Calculated properties

1. trigonal AgAsSeO6 (#149): r²SCAN + SOC (remark: The undoped crystal's own electrons and holes change the coefficient by 10 μV/K or more up to 10¹⁸ per cm³ at 600 K and up to 10¹⁹ at 900 K, and the second set's often at heavier doping and lower temperature too. Those values, of which some even have their sign reversed, hang on the gap, and on giving electrons and holes the same relaxation time. r2SCAN usually makes a gap too narrow. HSE06 gives these bands a gap of 1.97 eV) ni(600 K) 1.5e+17 cm^-3, ni(900 K) 2.9e+18 cm^-3
2. tetragonal Al2MgSe4 (#82), holes: r²SCAN + SOC largest ratio of power factor to scattering time at room temperature 20 ×10¹⁰ W/(m K² s), largest ratio of power factor to scattering time at 600 K 33 ×10¹⁰ W/(m K² s), largest ratio of power factor to scattering time at 900 K 38 ×10¹⁰ W/(m K² s)
3. monoclinic NiP2O7 (#4): r²SCAN+U largest thickness-shear coupling k² 2.9 %, maximum effective transverse piezoelectric coefficient e31,f 0.56 C/m2, highest piezoelectric harvester figure of merit 3.3 GPa
4. tetragonal Ni2CaGe2 (#139): r2SCAN plasma frequency 5.3 eV, rms Fermi velocity 0.55 ×10⁶ m/s, N(EF) for both spins 0.58 per eV per atom, electron-phonon coupling parameter λep 0.43, transport electron-phonon coupling constant 0.46, λtr-weighted median phonon energy 13 meV